Calculated properties

## hydroxylated α-cristobalite SiO2(101) (4.9 OH/nm², single silanols), etch step (*O)2(*S)SiF + H(g) → (*O)2SiHF + *S• (H• breaking the Si-S back bond, from the Si side; S in place of one of the site's O neighbours), periodic slab with a lateral area of 1.63 nm²
r2SCAN+rVV10 results
Si-H distance at the transition state (a bond that the reaction forms): 1.54 Å
scissile Si–S bond length in the transition structure: 2.58 Å

## ferroelectric LiNbO3 (R3c), Mn on Li's site
r²SCAN results
unpaired electron number in the q = 0 state: 4
unpaired electron number in the q = -2 state: 4

## Ga-Zn-O in the amorphous phase (Ga:Zn at. ratio 1:1), O vacancy holding one H (charge 0; as H on metal; the missing O was bonded to 2 Ga and 2 Zn; nearest metals Ga at 1.7 Å, Ga at 1.9 Å, Zn at 2.2 Å, Zn at 2.4 Å and Zn at 3.5 Å)
r²SCAN results
remark: not checked against measurements; a learned potential made the glass; this form is never the stable one in HSE06
rms EPR linewidth ΔB_rms (whole pattern, In, Ga and H hyperfine structure): 87.5 mT
standard deviation σ of the entire In, Ga and H hyperfine pattern in ESR after removing the nucleus with the largest contribution: 12.5 mT
PR_spin (fraction of cell, ≈160 atoms): 0.044

## amorphous InGaZnO4 with a low mass density of 4.75 g cm⁻³, In atom (neighbours O at 1.99, 2.15, 2.16 and 2.26 Å; H at 1.84 Å; nearest metal Ga at 3.01 Å; 1.84 Å from the defect) at an O vacancy holding one H (charge 0; as H on metal; the missing O was bonded to 2 In and 1 Zn; nearest metals In at 2.1 Å, Zn at 2.5 Å, In at 2.5 Å, Zn at 2.6 Å and Zn at 3.7 Å)
HSE06 on r2SCAN geometries results
remark: not checked against measurements; a learned potential made the glass; this method's Ga and In couplings were 30 to 70% too small in two measured radicals; the isotropic part lacks core polarization; this form is never the stable one in HSE06
¹¹⁵In isotropic hyperfine coupling constant: 112 MHz
¹¹⁵In A-tensor principal value (smallest by absolute value): 106 MHz
principal value of A(¹¹⁵In) with the second-largest magnitude: 107 MHz
principal hyperfine parameter A_ii of ¹¹⁵In (largest in magnitude): 123 MHz

## bare θ-TaN(0001), Ta-terminated, etch step NF3(g) → 2 F (each on 3 Ta) + NF (on 3 Ta) (NF3 breaking its N-F bond), lateral cell area of 0.89 nm²
RPBE//r2SCAN+rVV10 results
remark: not checked against measurements; its electronic state is in doubt; the surface is metastable, as it has a lower form
adsorption energy before reaction (negative if bound): 0.19 eV
reaction energy relative to the separated reactants: -9.88 eV

## Al (Fm-3m), one helium atom captured by a single vacancy, 12 Al neighboring He, counting the cost of forming the vacancy, relative to gas-phase He
r2SCAN+rVV10 on rescaled r2SCAN geometries results
remark: not checked against measurements
heat of solution without zero-point correction: 1.93 eV
impurity solution energy after r2SCAN zero-point correction: 2.01 eV

## GeS2 (amorphous), reaction Ge-S + HBr → Ge-Br + H-S of one molecule with one Ge-S bond, one representative site, d(Ge–S) = 2.21 Å, ∠Ge–S–Ge = 98°, attacked Ge bound to 4 S, leaving S to 2 Ge
r2SCAN+rVV10 results
remark: this method missed its lab check on reaction energies; a learned potential made the glass; other bonds change too
net reaction energy E_rxn (reference: molecule in vacuum and empty glass matrix, negative values favorable): -0.06 eV

## bare Au(111), ordered monolayer of the phosphonic acid C11H26NO3P (R-PO(OH)2 → RPO3H* + ½ H2, R = 11-aminoundecyl), 3.92 molecules per nm², 2 per cell
BEEF-vdW on rev-vdW-DF2 geometries results
remark: this kind of calculation missed its lab check; such changes were mostly too negative; without the herringbone reconstruction
work function shift ΔΦ on coating: -1.51 eV

## wurtzite AlN, pair made of a sulfur-on-nitrogen substitution and a calcium-on-aluminum substitution, charge +1, spin 1/2, about Cs symmetry, nucleus: Al with 4 N at 1.87 to 1.90 Å, 4.51 Å from the atom with the most spin, mean of 2 alike
r2SCAN on HSE06 geometries results
remark: the isotropic part lacks core polarization
a_iso(²⁷Al): 1.52 MHz
²⁷Al anisotropic hyperfine constant b (A∥ = a + 2b): 1.79 MHz

## bare rutile SnO2(110), ordered monolayer of the carboxylic acid C12H24O3 (R-COOH → RCOO* + H*, R = 11-hydroxyundecyl, H* on a surface anion), 3.11 molecules per nm², 2 per cell
optB88-vdW on rev-vdW-DF2 geometries results
remark: not checked against measurements; sensitive to the slab's thickness
average reaction energy per adsorbate (uncoated surface and gas as reference, negative = favourable): -3.71 eV

## monoclinic HfO2 (P21/c), Sc on Hf's site next to Si on Hf's site, charge -2, spin 1/2, about C1 symmetry, nucleus: Sc with 7 O at 2.05 to 2.31 Å, part of the defect, 2.88 Å from the atom with the most spin
DD-PBE0 on HSE06 geometries results
remark: not checked against measurements
scandium-45 quadrupole coupling constant (QCC): -10.6 MHz

## Ga-Zn-O in the amorphous phase (Ga:Zn at. ratio 1:2), O atom (bonded to 2 Ga and 1 Zn; to 2 Ga and 2 Zn without the defect; 3.25 Å from the defect) at an O vacancy (charge +2; the missing O was bonded to 1 Ga and 2 Zn; nearest metals Zn at 1.9 Å, Ga at 2.2 Å, Zn at 2.6 Å, Ga at 3.2 Å and Ga at 3.9 Å)
HSE06 on r2SCAN geometries results
remark: such values missed their lab check; a learned potential made the glass; includes a lasting rearrangement of the glass
C_Q(¹⁷O): 5.79 MHz

## ordered Ga0.25Al0.75P (P-43m), cerium-on-gallium substitution, ordered phase of the alloy
r²SCAN results
unpaired electron number in the q = +1 state: 0.0
unpaired electron number in the q = 0 state: 1
μ_Ce in the PAW sphere at defect charge state q = 0: 0.94 μ_B

## In-Zn-O in the amorphous phase (In:Zn at. ratio 5:1), O atom (bonded to 4 In; 3.28 Å from the defect) at interstitial H (charge +1; as a hydroxyl; nearest metals In at 2.7 Å, Zn at 2.7 Å, In at 2.8 Å, In at 2.9 Å and In at 3.2 Å)
r²SCAN results
remark: such values missed their lab check; a learned potential made the glass; includes a lasting rearrangement of the glass
C_Q(¹⁷O): -2.22 MHz
EFG asymmetry parameter η: 0.48

## amorphous In-Ga oxide (In:Ga = 1:2), In atom (neighbours O at 2.08, 2.10, 2.14, 2.17 and 2.34 Å; nearest metal Ga at 2.98 Å; 2.14 Å from the defect) at an O vacancy (charge +2; the missing O was bonded to 2 In and 1 Ga; nearest metals Ga at 2.0 Å, In at 2.1 Å, In at 2.5 Å, In at 3.0 Å and In at 3.2 Å)
LAK ΔSCF on r2SCAN geometries results
remark: not checked against measurements; a learned potential made the glass; without the cell's charged background, about 0.2 eV higher per unit of positive charge
ΔE_B(In 3d) with respect to the pristine-film In average: 0.65 eV

## reaction Pt(CH2CHCH2)2* → Pt(CH2CHCH2)* + CH2CHCH2* on Si-terminated PtSi(011) (axes b < a < c) precovered with 2.5 H per nm², simulation cell of 1.58 nm² in the surface plane
harmonic transition-state theory on optB88-vdW//rev-vdW-DF2 results
remark: the same calculation in rev-vdW-DF2 missed its lab check on clean surfaces' barriers; the saddle is mainly another motion than the bond's breaking; may be too fast, as any rise to the separated fragments isn't counted
base-10 logarithm of the forward reaction rate constant in s⁻¹ at 200 °C: 10.2
base-10 logarithm of the forward reaction rate constant in s⁻¹ at 300 °C: 10.8
base-10 logarithm of the forward reaction rate constant in s⁻¹ at 400 °C: 11.3
log10 of the reactive sticking probability at 300 °C, assuming no blocking by the layer: 0.0

## the reaction SiCl3N(CH3)2* → SiCl2N(CH3)2* + Cl* on Ni/Si-terminated NiSi(010) (axes b < a < c)
optB88-vdW//rev-vdW-DF2 results
remark: not checked against measurements
surface reaction energy ΔE, each adsorbate in its own cell: -1.31 eV

## amorphous mixed oxide of indium, gallium and zinc in the atomic proportions 1:2:1, O atom (bonded to 1 In, 1 Ga and 1 Zn; 3.37 Å from the defect) at interstitial H (charge -1; as a hydroxyl; nearest metals Ga at 2.3 Å, Ga at 2.3 Å, Zn at 2.8 Å, Zn at 3.0 Å and In at 3.0 Å)
LAK on r2SCAN geometries results
remark: such values missed their lab check; a learned potential made the glass; metals trap two of the electrons, and in HSE06 such forms are almost never as stable as charge +1; includes a lasting rearrangement of the glass
C_Q(¹⁷O): 5.14 MHz

## argutite (GeO2), pair made of a vacancy on the germanium sublattice and an arsenic-on-germanium substitution, charge -2, spin 1/2, about C1 symmetry, nucleus: As with 6 O at 1.71 to 1.93 Å, part of the defect, 4.41 Å from the atom with the most spin
r2SCAN on HSE06 geometries results
remark: the isotropic part lacks core polarization; in a test radical the isotropic part was over 25% off the all-electron value
Fermi contact hyperfine constant of ⁷⁵As: -1.33 MHz
⁷⁵As anisotropic HFCC (A∥ − A_iso)/2: 0.13 MHz

## model 2 of the SiO2/Si(001) interface, interstitial H (charge +1; 0.3 Å into the Si from the interface; nearest its centre are H at 0.0 Å, Si at 1.7 Å and Si at 1.7 Å) in a stack
PBEsol on HSE06 geometries results
remark: atoms' shifts narrowly missed their lab check; one small model of the interface
initial-state shift in the 1s binding energy of one oxygen atom caused by the defect centered 3.8 Å away: 0.41 eV

## SiGe:Zn (F-43m, N_Zn = 7.3×10²⁰ cm⁻³, 3.12% of Si sites), ordered alloy, neutral dopants in a periodic supercell, undoped r2SCAN lattice parameters, without SOC
HSE06 on r2SCAN geometries results
remark: not checked against measurements
Fermi level position below the VBM in a rigid-band model of the undoped host with the same number of holes: 0.446 eV
rigid-band density of states at the Fermi level of the undoped host at the same hole concentration: 5.4e+21 per eV per cm³

## In-Zn-O in the amorphous phase (In:Zn at. ratio 2:1), O atom (neighbours In at 2.17 Å (which has 5 O), In at 2.18 Å (6 O), In at 2.20 Å (6 O), In at 2.26 Å (6 O)), non-defective cell, melt-quench realization 4, spectrum broadened by 1 eV, photon energies calibrated using the experimental ZnO peak
LAK with a full core hole on r2SCAN geometries results
remark: such values missed their lab check; a learned potential made the glass
O K-edge absorption onset at a cross section of 0.25 Mb: 531.61 eV
centroid energy of the O K-edge absorption spectrum between 528 and 548 eV: 538.25 eV
1st peak energy in O K-XANES (of 3 peaks): 533.7 eV
hν at the 2nd of 3 O K-edge absorption maxima: 538.8 eV
O K-edge absorption peak energy (3rd of 3 peaks): 546.6 eV

## an As dangling bond (backed by two Ga and one In) with added OH near the interface of Al2O3 on In0.5Ga0.5As(110), 0.6 Å into the In0.5Ga0.5As from interface 1, the upper (110) face of In0.5Ga0.5As against Al2O3
HISS results
remark: one site in one model; one charge is only metastable; a lower structure may be missing; the passivant also bonds to other atoms; the passivant doesn't stay bonded at the defect; the defect moves or rebonds away from this site; a nearby site is lower; a lower state of another sort isn't counted; its depth differs with its charge; the same calculation in HSE06 missed its lab check
0/-1 trap level above the In0.5Ga0.5As valence band edge: -0.14 eV

## the first transition state in the aqueous cleavage of the In-O bond of InCl2(H2O)-OIn(OH)2(H2O) (a cluster model of In2O3) by HCl, 3 further explicit waters, etchant at 1 mol/L, its parts already together, a path on which the metal first binds the new group; at this point: In-Cl forms
B3LYP-D4/C-PCM results
length of the In–O bond to the leaving group: 2.152 Å
magnitude of the unstable-mode frequency: 69 cm⁻¹
indium–chlorine separation along the forming bond: 3.146 Å
angle between the forming bond and the leaving-group bond: 77 degrees